{"formula": "CuSn3Sr3", "sg": "P-1", "case": "Sr-site Ba (14-fold site), 1 in every 12 substituted", "xc": "r2SCAN", "unit cell dimension a [Å]": 4.880, "b-axis length [Å]": 6.391, "lattice constant c [Å]": 15.14, "average distance from the impurity site to the 14 nearest atoms [Å]": 3.801, "relative change in mean atomic volume [%]": 1.111}
{"formula": "dihafnium nitride (Hf2N)", "sg": "Pnnm", "case": "(010) facet, film 8.2 angstroms in thickness", "xc": "r²SCAN+D3(BJ)+SOC", "calculated energy band gap [eV]": 0.00}
{"formula": "zirconium tritelluride (ZrTe3)", "sg": "P2_1/m", "case": "two-dimensional crystal, thickness of 3 layers", "xc": "r²SCAN+D3(BJ)", "remark": "doubtful", "cleavage energy E_cl [J m-2]": 0.35}
{"formula": "AlGa6Sn", "sg": "P4/mmm", "case": "neutral antisite Ga on the Sn sublattice, supercell size: 32 atoms, reference: pure elements", "xc": "LDA", "formation enthalpy [eV]": -0.16}